Computed values

## 4H-SiC [P63mc], Sc on Si's site next to interstitial C, 4H polytype, charge 0, spin 1/2, on the quasi-cubic site of Si, about Cs symmetry, nucleus: C with 3 Si at 1.81 to 1.83 Å and 1 Sc at 2.11 Å, 3.03 Å from the atom with the most spin
HSE06 results
smallest-magnitude principal component of the carbon-13 HFC tensor: 2.15 MHz
middle principal component of the carbon-13 HFC tensor (ordered by magnitude): 2.35 MHz
¹³C hyperfine tensor eigenvalue with the largest absolute value: 13.4 MHz
core spin-polarisation contribution to the ¹³C Fermi contact term: -3.25 MHz

## ordered Hf0.5Zr0.5O2 [Pc, no. 7], Ta_Hf-C_O pair, polar orthorhombic phase, Hf and Zr in alternate (001) planes, charge 0, spin 1/2, on the O site with 2 Hf and 1 Zr at a mean 2.11 Å, about C1 symmetry, nucleus: C with 1 Ta at 1.97 Å, 1 Hf at 2.23 Å and 1 Zr at 2.26 Å, part of the defect and with the most spin
HSE06 results
remark: this charge is never the stable one
smallest-magnitude principal component of the carbon-13 HFC tensor: -20.2 MHz
middle principal component of the carbon-13 HFC tensor (ordered by magnitude): -20.8 MHz
¹³C hyperfine tensor eigenvalue with the largest absolute value: 140 MHz
core spin-polarisation contribution to the ¹³C Fermi contact term: -63.0 MHz